DFT results

Crystal & Symmetry & Method & Atomic volume [Å^3/atom] \\
\hline
Ti5Ge2Si3 & P2/m & PBEsol & 15 \\
BaCu2O3 & Cmmm & PBEsol & 15 \\